compound	space group	system	lab value	method	remark	result
trigonal Sn₂GeSe₆	P3̄1m	2D sheet, 1 layer	-	PBEsol+D3	-	mean electron mass 0.31 m_e
lead cadmium telluride (PbCdTe₂)	-	neutral Te antisite on the Cd site in a sheet, 36-atom cell, from the pure elements	-	r2SCAN	doubtful: it includes the strain energy of another functional's geometry	defect formation energy 1.60 eV
cubic barium metastannate	-	-	band gap = 3.1 eV (perovskite)	HSE06@PBE	-	theoretical band gap 2.16 eV
monoclinic Cd₃Zn₅S₅Se₃	Cm	-	-	PBE+D3(BJ)	doubtful: it includes the strain energy of another functional's geometry	energy of formation -0.70 eV/atom
orthorhombic cobalt gold silicide (CoAuSi₂)	Pmn2₁	(100) facet, 3.5 Å film	-	r2SCAN	-	work function 4.78 eV
(001) rock salt hafnium(III) nitride surface	Fm3̄m	6.8 Å film	-	WC+SOC	-	density of states within about 0.2 eV of the Fermi level 0.303 states/eV per atom
rhombohedral BiSbSTe₂	R3m	-	-	PET-OMat-S+D3(BJ) (machine-learned potential)	without LO-TO splitting	top optical phonon 196 cm-1
tetragonal Mg₃F₂Br₄	I4/mmm	Se substitutional on Br, 1 in 16	-	PBEsol	-	net spin moment of the cell 0.999 μB; largest spin moment on one atom 0.464 μB
rock-salt LiCl	Fm-3m	(110) surface, 8.9 Å film	-	PBE	-	ionization energy 6.63 eV
triclinic Sb₄Se₃Te₃	P1̄	-	-	PBE+D3(BJ)	-	theoretical gap between filled and empty levels 0.060 eV
monoclinic NaLiSi₄N₆	Cm	-	-	PBE	-	volume 10.4 Å³/atom
Heusler MnCo2Sb	Fm-3m	(110) surface, 8.4 Å film	-	PBEsol	-	mean distance to the nearest neighbour 2.476 Å; distance between the film's outermost nuclei 6.713 Å; shortest distance between two atoms 2.389 Å
(001) monoclinic Mo₃Ge₂Si₄ surface	C2/m	12.4 Å film	-	PBE	-	work function 4.52 eV
rhombohedral cadmium zinc selenide (CdZn₄Se₅)	R3m	(112̄0) facet, 6.1 Å film	-	PET-OMat-S (machine-learned potential)	-	surface energy 0.30 J/m2
TiTaCo2Si2	Pmn21	(100) surface, 7.3 Å film	-	MACE-MPA-0 (machine-learned potential)	-	surface energy 2.82 J/m2
Si8C7Ge	Pm	-	-	rSCAN	-	density of states within about 0.4 eV of the Fermi level 0.072 states/eV per atom